According to r2SCAN meta-GGA, CsCdIBr2 [P4/mmm] has a bulk modulus B of 27 GPa.

At the r2SCAN meta-GGA level, PtZn4 [I4/m] shows a bulk modulus B of 135 GPa.

At the r2SCAN+U level, Ba3Ni2O6 [R-3c] shows a bulk modulus B of 116 GPa.

According to r2SCAN+U, MnV2F6 [C2/m] has a bulk modulus B of 51 GPa.

At the r2SCAN+rVV10 level, YWB4 [Cmmm] shows a bulk modulus B of 231 GPa.

At the r2SCAN+rVV10 level, CsHfO2F [P4/mmm] shows a bulk modulus B of 138 GPa.

At the r2SCAN meta-GGA level, MgNi3B2 [Cccm] shows a bulk modulus B of 205 GPa.

According to DFT-LDA, LaSiO [R-3m] has a bulk modulus B of 98 GPa.

According to DFT-LDA, BaMgZnGa2N4 [P2/m] has a bulk modulus B of 144 GPa.

According to r2SCAN+rVV10, BiAl2Se4 [P4/nnc] has a bulk modulus B of 26 GPa.

According to r2SCAN+U, K7Ba5Cu7O12 [Cm] has a bulk modulus B of 50 GPa.

According to r2SCAN meta-GGA, LaInW2O8 [I-4] has a bulk modulus B of 68 GPa.

According to r2SCAN meta-GGA, ScIr3H [Pm-3m] has a bulk modulus B of 261 GPa.

According to r2SCAN+rVV10, GeW2S6 [P-3m1] has a bulk modulus B of 55 GPa.

At the r2SCAN meta-GGA level, ScZr3N [Pm-3m] shows a bulk modulus B of 128 GPa.

According to DFT (PBEsol), Ti3Co3BeB2 [P-62m] has a bulk modulus B of 229 GPa.